DFT results

ordered Ba0.5Ca1.5Ge (110) surface (space group No. 26), 8.6 Å thick by hybrid DFT (HSE06) -> ionization potential 2.53 eV
La2MgO4 (110) surface (space group No. 64), 12.5 Å thick by DFT (r2SCAN) -> ionization potential 4.84 eV
InMgCsAs2 (010) surface (space group No. 12), 8.8 Å thick by MS0 -> ionization potential 3.73 eV
Ge6SnSe8, sheet by DFT (LDA) -> ionization potential 5.61 eV
SnTiS3Se (space group No. 8), two-dimensional (2D) nanosheet, layer count 1 by HSE06+D3(BJ) (remark: doubtful) -> ionization potential 6.66 eV
ordered CdSe0.5Te0.5 (100) surface (space group No. 31), 8.9 Å thick by HSE06@PBE -> ionization potential 5.98 eV
HgGaTeI, sheet by HLE16 (remark: doubtful) -> ionization potential 6.68 eV
SnTa2O6 (110) surface (space group No. 12), 10.6 Å thick by BEEF-vdW -> ionization potential 7.45 eV
Na3CoO2 (space group P42/mnm), (100) surface, 13.9 Å film by hybrid DFT (HSE06) -> ionization potential 3.42 eV
Zn3Se2Te (010) surface (space group No. 9), 6.1 Å thick by DFT-PBEsol -> ionization potential 5.56 eV
AgScSe2 (100) surface (space group No. 19), 9.9 Å thick by r²SCAN+D3(BJ) -> ionization potential 5.51 eV
CuCd2GaS4 (space group Cm), (010) surface, 5.8 Å film by DFT (LDA) -> ionization potential 5.21 eV